DFT results

HSE06 predicts that an N vacancy near the interface of SiO2 on Si3N4 (model 2) (a-Si3N4 side, 4.9 Å from interface 2, site with 3 Si nearest neighbors) (remark: one site in one model; a metastable level; the carrier is trapped on other atoms nearby; its rebonding leaves an atom further out short of a bond; this method missed its lab check) has a (+3/+2) charge transition level above the VBM of amorphous Si3N4 of 1.67 eV, an EC − Et (+3/+2, a-Si3N4) of 2.78 eV, a (+3/+2) charge transition level above the VBM of amorphous SiO2 of 4.28 eV and an EC − Et (+3/+2, a-SiO2) of 3.20 eV.